First-principles data

When single Re atom on freestanding 1T-TiS<sub>2</sub> monolayer with two S vacancies at nearest sites on opposite faces (at the saddle point for penetration through the sheet) is calculated with r²SCAN+rVV10, the distance from the sheet's mid-plane is 1.53 Å, the Bader charge of Re is -0.04 e, the Hirshfeld moment of Re is 0.02 μB, the net spin moment is 1 μB, the shortest Re-Ti distance is 2.29 Å and the shortest Re-S distance is 2.33 Å.